Simulation summary

Cd3Ga2Te6 in No. 5 by Boltzmann equation in r2SCAN => fraction of the phonon thermal conductivity carried by interband tunneling at 300 K (r2SCAN BTE) 2.22 %, ratio of largest to smallest principal lattice thermal conductivity at 300 K from the phonon Boltzmann equation at the r²SCAN level 1.23, worst-direction phonon thermal conductivity kph at 300 K (Boltzmann transport, r2SCAN) 2.39 W m⁻¹ K⁻¹, mean fractional phonon linewidth at T = 300 K from r²SCAN Boltzmann transport calculations 1.55 %, average lattice thermal conductivity at 300 K (r2SCAN) 2.6 W m⁻¹ K⁻¹
ZnSO3 in Pnma by Boltzmann equation in r2SCAN => fraction of the phonon thermal conductivity carried by interband tunneling at 300 K (r2SCAN BTE) 22.74 %, ratio of largest to smallest principal lattice thermal conductivity at 300 K from the phonon Boltzmann equation at the r²SCAN level 1.18, worst-direction phonon thermal conductivity kph at 300 K (Boltzmann transport, r2SCAN) 1.64 W m⁻¹ K⁻¹, mean fractional phonon linewidth at T = 300 K from r²SCAN Boltzmann transport calculations 5.03 %, average lattice thermal conductivity at 300 K (r2SCAN) 1.78 W m⁻¹ K⁻¹
Ca6N3I2Br in No. 164 by Boltzmann equation in r2SCAN => fraction of the phonon thermal conductivity carried by interband tunneling at 300 K (r2SCAN BTE) 4.67 %, ratio of largest to smallest principal lattice thermal conductivity at 300 K from the phonon Boltzmann equation at the r²SCAN level 2.16, worst-direction phonon thermal conductivity kph at 300 K (Boltzmann transport, r2SCAN) 2.24 W m⁻¹ K⁻¹, mean fractional phonon linewidth at T = 300 K from r²SCAN Boltzmann transport calculations 3.13 %, BTE-calculated mean phonon thermal conductivity κph at 300 K using the r²SCAN functional 3.96 W m⁻¹ K⁻¹, mean phonon thermal conductivity κph at 300 K and 20 nm grain size calculated with the r2SCAN functional 2.21 W m⁻¹ K⁻¹
GaF3 in No. 167 by Boltzmann equation in r2SCAN => fraction of the phonon thermal conductivity carried by interband tunneling at 300 K (r2SCAN BTE) 3.65 %, ratio of largest to smallest principal lattice thermal conductivity at 300 K from the phonon Boltzmann equation at the r²SCAN level 1.53, worst-direction phonon thermal conductivity kph at 300 K (Boltzmann transport, r2SCAN) 10.00 W m⁻¹ K⁻¹, mean fractional phonon linewidth at T = 300 K from r²SCAN Boltzmann transport calculations 1.90 %, average lattice thermal conductivity at 300 K (r2SCAN) 11.78 W m⁻¹ K⁻¹
GeTe in Pnma by Boltzmann equation in r2SCAN+D4 => fraction of the phonon thermal conductivity carried by interband tunneling at 300 K (r2SCAN BTE) 2.02 %, BTE-calculated mean phonon thermal conductivity κph at 300 K using the r²SCAN functional 3.02 W m⁻¹ K⁻¹, r2SCAN+vdW average phonon linewidth-to-frequency ratio at 300 K 1.1 %, worst-direction phonon thermal conductivity kph at 300 K (Boltzmann transport, r2SCAN) 0.87 W m⁻¹ K⁻¹, maximum-to-minimum directional phonon thermal conductivity ratio at 300 K from vdW-corrected r²SCAN 6.8; vs measured: GeTe (R3m): thermal conductivity = 3 W/(m K) (1e+21 carriers per cm³, 300 K, lattice part, pristine, p-type)
SrBiSe2F in P4/nmm by Boltzmann equation in r2SCAN+rVV10 => fraction of the phonon thermal conductivity carried by interband tunneling at 300 K (r2SCAN BTE) 11.92 %, mean fractional phonon linewidth at T = 300 K from r²SCAN Boltzmann transport calculations 4.71 %, BTE-calculated mean phonon thermal conductivity κph at 300 K using the r²SCAN functional 1.86 W m⁻¹ K⁻¹
Ca6HfO8 in No. 225 by Boltzmann equation in r2SCAN => fraction of the phonon thermal conductivity carried by interband tunneling at 300 K (r2SCAN BTE) 4.74 %, ratio of largest to smallest principal lattice thermal conductivity at 300 K from the phonon Boltzmann equation at the r²SCAN level 1.00, worst-direction phonon thermal conductivity kph at 300 K (Boltzmann transport, r2SCAN) 7.56 W m⁻¹ K⁻¹, mean fractional phonon linewidth at T = 300 K from r²SCAN Boltzmann transport calculations 1.77 %, BTE-calculated mean phonon thermal conductivity κph at 300 K using the r²SCAN functional 7.56 W m⁻¹ K⁻¹, mean phonon thermal conductivity κph at 300 K and 20 nm grain size calculated with the r2SCAN functional 2.81 W m⁻¹ K⁻¹
pyrite-type PbO2 in No. 205 by Boltzmann equation in r2SCAN => fraction of the phonon thermal conductivity carried by interband tunneling at 300 K (r2SCAN BTE) 8.00 %, mean fractional phonon linewidth at T = 300 K from r²SCAN Boltzmann transport calculations 2.80 %
MgAl2SiN4 in I-42m by Boltzmann equation in r2SCAN => fraction of the phonon thermal conductivity carried by interband tunneling at 300 K (r2SCAN BTE) 0.15 %, ratio of largest to smallest principal lattice thermal conductivity at 300 K from the phonon Boltzmann equation at the r²SCAN level 1.06, worst-direction phonon thermal conductivity kph at 300 K (Boltzmann transport, r2SCAN) 118.72 W m⁻¹ K⁻¹, mean fractional phonon linewidth at T = 300 K from r²SCAN Boltzmann transport calculations 0.23 %, average lattice thermal conductivity at 300 K (r2SCAN) 123.3 W m⁻¹ K⁻¹
Ca2HgCdSe4 in No. 121 by Boltzmann equation in r2SCAN+rVV10 => fraction of the phonon thermal conductivity carried by interband tunneling at 300 K (r2SCAN BTE) 16.19 %, maximum-to-minimum directional phonon thermal conductivity ratio at 300 K from vdW-corrected r²SCAN 1.93, κ_lat along the lowest-conductivity axis (T = 300 K, r2SCAN+rVV10) 0.50 W m⁻¹ K⁻¹, r2SCAN+vdW average phonon linewidth-to-frequency ratio at 300 K 4.5 %, BTE-calculated mean phonon thermal conductivity κph at 300 K using the r²SCAN functional 0.81 W m⁻¹ K⁻¹
PtSnS in No. 29 by Boltzmann equation in r2SCAN => fraction of the phonon thermal conductivity carried by interband tunneling at 300 K (r2SCAN BTE) 0.36 %, ratio of largest to smallest principal lattice thermal conductivity at 300 K from the phonon Boltzmann equation at the r²SCAN level 1.32, worst-direction phonon thermal conductivity kph at 300 K (Boltzmann transport, r2SCAN) 11.39 W m⁻¹ K⁻¹, mean fractional phonon linewidth at T = 300 K from r²SCAN Boltzmann transport calculations 0.33 %, average lattice thermal conductivity at 300 K (r2SCAN) 13.15 W m⁻¹ K⁻¹
PbS2 in No. 164 by Boltzmann equation in r2SCAN+rVV10 => fraction of the phonon thermal conductivity carried by interband tunneling at 300 K (r2SCAN BTE) 2.12 %, ratio of largest to smallest principal lattice thermal conductivity at 300 K from the phonon Boltzmann equation at the r²SCAN level 4.37, worst-direction phonon thermal conductivity kph at 300 K (Boltzmann transport, r2SCAN) 1.26 W m⁻¹ K⁻¹, mean fractional phonon linewidth at T = 300 K from r²SCAN Boltzmann transport calculations 3.74 %, average lattice thermal conductivity at 300 K (r2SCAN+rVV10) 4.1 W m⁻¹ K⁻¹
GaAl4Sb5 in Imm2 by Boltzmann equation in r2SCAN => fraction of the phonon thermal conductivity carried by interband tunneling at 300 K (r2SCAN BTE) 0.43 %, lattice thermal conductivity anisotropy κ_max/κ_min at 300 K (r2SCAN) 1.3, lowest directional κL at 300 K (r2SCAN) 32.91 W m⁻¹ K⁻¹, average frequency-normalised phonon broadening at 300 K at the r2SCAN level 0.3 %, BTE-calculated mean phonon thermal conductivity κph at 300 K using the r²SCAN functional 37.83 W m⁻¹ K⁻¹
RbLaSe4 in No. 125 by Boltzmann equation in r2SCAN => fraction of the phonon thermal conductivity carried by interband tunneling at 300 K (r2SCAN BTE) 8.39 %, ratio of largest to smallest principal lattice thermal conductivity at 300 K from the phonon Boltzmann equation at the r²SCAN level 2.52, worst-direction phonon thermal conductivity kph at 300 K (Boltzmann transport, r2SCAN) 0.66 W m⁻¹ K⁻¹, mean fractional phonon linewidth at T = 300 K from r²SCAN Boltzmann transport calculations 2.79 %, BTE-calculated mean phonon thermal conductivity κph at 300 K using the r²SCAN functional 1.33 W m⁻¹ K⁻¹
Au2O3 in No. 43 by Boltzmann equation in r2SCAN => fraction of the phonon thermal conductivity carried by interband tunneling at 300 K (r2SCAN BTE) 1.25 %, ratio of largest to smallest principal lattice thermal conductivity at 300 K from the phonon Boltzmann equation at the r²SCAN level 2.67, worst-direction phonon thermal conductivity kph at 300 K (Boltzmann transport, r2SCAN) 19.14 W m⁻¹ K⁻¹, mean fractional phonon linewidth at T = 300 K from r²SCAN Boltzmann transport calculations 0.62 %, average lattice thermal conductivity at 300 K (r2SCAN) 36.28 W m⁻¹ K⁻¹
RbUO3 in No. 221 by Boltzmann equation in r2SCAN+rVV10 => fraction of the phonon thermal conductivity carried by interband tunneling at 300 K (r2SCAN BTE) 2.66 %, mean fractional phonon linewidth at T = 300 K from r²SCAN Boltzmann transport calculations 1.80 %
Cu2ZnSnTe3Se in Cm by Boltzmann equation in r2SCAN+rVV10 => fraction of the phonon thermal conductivity carried by interband tunneling at 300 K (r2SCAN BTE) 1.21 %, r2SCAN+vdW average phonon linewidth-to-frequency ratio at 300 K 1.5 %
MgZn3Te4 in No. 121 by Boltzmann equation in r2SCAN => fraction of the phonon thermal conductivity carried by interband tunneling at 300 K (r2SCAN BTE) 0.86 %, ratio of largest to smallest principal lattice thermal conductivity at 300 K from the phonon Boltzmann equation at the r²SCAN level 1.06, worst-direction phonon thermal conductivity kph at 300 K (Boltzmann transport, r2SCAN) 11.96 W m⁻¹ K⁻¹, mean fractional phonon linewidth at T = 300 K from r²SCAN Boltzmann transport calculations 0.99 %, BTE-calculated mean phonon thermal conductivity κph at 300 K using the r²SCAN functional 12.45 W m⁻¹ K⁻¹
Y2BeAlBO7 in No. 4 by Boltzmann equation in r2SCAN => fraction of the phonon thermal conductivity carried by interband tunneling at 300 K (r2SCAN BTE) 9.50 %, ratio of largest to smallest principal lattice thermal conductivity at 300 K from the phonon Boltzmann equation at the r²SCAN level 1.17, worst-direction phonon thermal conductivity kph at 300 K (Boltzmann transport, r2SCAN) 5.24 W m⁻¹ K⁻¹, mean fractional phonon linewidth at T = 300 K from r²SCAN Boltzmann transport calculations 1.78 %, average lattice thermal conductivity at 300 K (r2SCAN) 5.73 W m⁻¹ K⁻¹
Sr5Ga6O14 in No. 14 by Boltzmann equation in r2SCAN => fraction of the phonon thermal conductivity carried by interband tunneling at 300 K (r2SCAN BTE) 39.18 %, lattice thermal conductivity anisotropy κ_max/κ_min at 300 K (r2SCAN) 1.55, lowest directional κL at 300 K (r2SCAN) 1.07 W m⁻¹ K⁻¹, average frequency-normalised phonon broadening at 300 K at the r2SCAN level 3.3 %
MgAl10O16 in R3m by Boltzmann equation in r2SCAN => fraction of the phonon thermal conductivity carried by interband tunneling at 300 K (r2SCAN BTE) 6.02 %, ratio of largest to smallest principal lattice thermal conductivity at 300 K from the phonon Boltzmann equation at the r²SCAN level 1.03, worst-direction phonon thermal conductivity kph at 300 K (Boltzmann transport, r2SCAN) 25.18 W m⁻¹ K⁻¹, mean fractional phonon linewidth at T = 300 K from r²SCAN Boltzmann transport calculations 0.81 %, average lattice thermal conductivity at 300 K (r2SCAN) 25.8 W m⁻¹ K⁻¹
Mg3ZnTe4 in No. 215 by Boltzmann equation in r2SCAN => fraction of the phonon thermal conductivity carried by interband tunneling at 300 K (r2SCAN BTE) 0.99 %, ratio of largest to smallest principal lattice thermal conductivity at 300 K from the phonon Boltzmann equation at the r²SCAN level 1.00, worst-direction phonon thermal conductivity kph at 300 K (Boltzmann transport, r2SCAN) 11.65 W m⁻¹ K⁻¹, average frequency-normalised phonon broadening at 300 K at the r2SCAN level 0.9 %, BTE-calculated mean phonon thermal conductivity κph at 300 K using the r²SCAN functional 11.65 W m⁻¹ K⁻¹
Cd5OS4 in No. 119 by Boltzmann equation in r2SCAN => fraction of the phonon thermal conductivity carried by interband tunneling at 300 K (r2SCAN BTE) 2.04 %, ratio of largest to smallest principal lattice thermal conductivity at 300 K from the phonon Boltzmann equation at the r²SCAN level 1.54, worst-direction phonon thermal conductivity kph at 300 K (Boltzmann transport, r2SCAN) 4.33 W m⁻¹ K⁻¹, mean fractional phonon linewidth at T = 300 K from r²SCAN Boltzmann transport calculations 1.27 %, average lattice thermal conductivity at 300 K (r2SCAN) 5.89 W m⁻¹ K⁻¹
InAlO3 in No. 194 by Boltzmann equation in r2SCAN => fraction of the phonon thermal conductivity carried by interband tunneling at 300 K (r2SCAN BTE) 0.96 %, ratio of largest to smallest principal lattice thermal conductivity at 300 K from the phonon Boltzmann equation at the r²SCAN level 1.15, lowest directional κL at 300 K (r2SCAN) 26.2 W m⁻¹ K⁻¹, mean fractional phonon linewidth at T = 300 K from r²SCAN Boltzmann transport calculations 1.04 %, BTE-calculated mean phonon thermal conductivity κph at 300 K using the r²SCAN functional 28.83 W m⁻¹ K⁻¹
Mg2ScCr3S8 in R-3m by Boltzmann equation in r2SCAN => fraction of the phonon thermal conductivity carried by interband tunneling at 300 K (r2SCAN BTE) 1.92 %, mean fractional phonon linewidth at T = 300 K from r²SCAN Boltzmann transport calculations 0.66 %
Sr3Ga3TaSi2O14 in No. 150 by Boltzmann equation in r2SCAN => fraction of the phonon thermal conductivity carried by interband tunneling at 300 K (r2SCAN BTE) 27.00 %, ratio of largest to smallest principal lattice thermal conductivity at 300 K from the phonon Boltzmann equation at the r²SCAN level 1.64, worst-direction phonon thermal conductivity kph at 300 K (Boltzmann transport, r2SCAN) 1.41 W m⁻¹ K⁻¹, average frequency-normalised phonon broadening at 300 K at the r2SCAN level 2.9 %, BTE-calculated mean phonon thermal conductivity κph at 300 K using the r²SCAN functional 1.71 W m⁻¹ K⁻¹
CdSnP2 chalcopyrite by Boltzmann equation in r2SCAN => fraction of the phonon thermal conductivity carried by interband tunneling at 300 K (r2SCAN BTE) 1.00 %, ratio of largest to smallest principal lattice thermal conductivity at 300 K from the phonon Boltzmann equation at the r²SCAN level 1.04, worst-direction phonon thermal conductivity kph at 300 K (Boltzmann transport, r2SCAN) 17.00 W m⁻¹ K⁻¹, mean fractional phonon linewidth at T = 300 K from r²SCAN Boltzmann transport calculations 0.50 %, BTE-calculated mean phonon thermal conductivity κph at 300 K using the r²SCAN functional 17.21 W m⁻¹ K⁻¹, mean phonon thermal conductivity κph at 300 K and 20 nm grain size calculated with the r2SCAN functional 2.51 W m⁻¹ K⁻¹; vs measured: thermal conductivity = 14 W/(m K) (chalcopyrite, 300 K)
CdPt3O6 in No. 65 by Boltzmann equation in r2SCAN => fraction of the phonon thermal conductivity carried by interband tunneling at 300 K (r2SCAN BTE) 0.44 %, ratio of largest to smallest principal lattice thermal conductivity at 300 K from the phonon Boltzmann equation at the r²SCAN level 1.57, worst-direction phonon thermal conductivity kph at 300 K (Boltzmann transport, r2SCAN) 33.21 W m⁻¹ K⁻¹, mean fractional phonon linewidth at T = 300 K from r²SCAN Boltzmann transport calculations 0.47 %, average lattice thermal conductivity at 300 K (r2SCAN) 41.7 W m⁻¹ K⁻¹
HfAsTe in No. 71 by Boltzmann equation in r2SCAN => fraction of the phonon thermal conductivity carried by interband tunneling at 300 K (r2SCAN BTE) 0.60 %, average frequency-normalised phonon broadening at 300 K at the r2SCAN level 0.3 %
Na2AgSb in No. 63 by Boltzmann equation in r2SCAN => fraction of the phonon thermal conductivity carried by interband tunneling at 300 K (r2SCAN BTE) 9.79 %, ratio of largest to smallest principal lattice thermal conductivity at 300 K from the phonon Boltzmann equation at the r²SCAN level 1.62, worst-direction phonon thermal conductivity kph at 300 K (Boltzmann transport, r2SCAN) 1.01 W m⁻¹ K⁻¹, mean fractional phonon linewidth at T = 300 K from r²SCAN Boltzmann transport calculations 4.14 %, BTE-calculated mean phonon thermal conductivity κph at 300 K using the r²SCAN functional 1.25 W m⁻¹ K⁻¹
YBiSe3 in R3m by Boltzmann equation in r2SCAN+rVV10 => fraction of the phonon thermal conductivity carried by interband tunneling at 300 K (r2SCAN BTE) 2.27 %, mean fractional phonon linewidth at T = 300 K from r²SCAN Boltzmann transport calculations 1.75 %
Ba3Al3NbSi2O14 in No. 150 by Boltzmann equation in r2SCAN => fraction of the phonon thermal conductivity carried by interband tunneling at 300 K (r2SCAN BTE) 14.02 %, ratio of largest to smallest principal lattice thermal conductivity at 300 K from the phonon Boltzmann equation at the r²SCAN level 1.40, lowest directional κL at 300 K (r2SCAN) 3.18 W m⁻¹ K⁻¹, mean fractional phonon linewidth at T = 300 K from r²SCAN Boltzmann transport calculations 1.93 %, BTE-calculated mean phonon thermal conductivity κph at 300 K using the r²SCAN functional 3.61 W m⁻¹ K⁻¹